According to PBE, the point defect V_Sn⁰ (next to 4 Sn) in SnGe [No. 156] (32-atom host supercell) has a density of states within about 0.4 eV of the Fermi energy of 0.291 states/eV per atom.